Calculated properties

1. Sn3O4 in P21/c: r2SCAN+rVV10 shifted to the HSE06 gap calculated offset of the absorption onset above the band gap 0.33 eV, threshold energy for direct absorption of 10 per micrometer 3.33 eV, α at 589 nm (direct transitions only) 0.00 per μm, ideal solar cell efficiency for a 0.5 μm thick absorber with direct absorption only 6.0 %
2. KBa4Sb3O in I4/mcm: r2SCAN+rVV10 shifted to the HSE06 gap calculated offset of the absorption onset above the band gap 0.36 eV, threshold energy for direct absorption of 10 per micrometer 2.40 eV, α at 589 nm (direct transitions only) 2.0 per μm, ideal solar cell efficiency for a 0.5 μm thick absorber with direct absorption only 21.0 %
3. ZnInAlTe2Se2 in P1: r2SCAN+rVV10 shifted to the HSE06 gap calculated offset of the absorption onset above the band gap 0.15 eV, threshold energy for direct absorption of 10 per micrometer 2.82 eV, α at 589 nm (direct transitions only) 0.00 per μm, ideal solar cell efficiency for a 0.5 μm thick absorber with direct absorption only 16.9 %
4. KBeMnS3 in Cmcm: r2SCAN shifted to the HSE06 gap calculated offset of the absorption onset above the band gap 0.96 eV, threshold energy for direct absorption of 10 per micrometer 2.38 eV, α at 589 nm (direct transitions only) 0.31 per μm, ideal solar cell efficiency for a 0.5 μm thick absorber with direct absorption only 14.6 %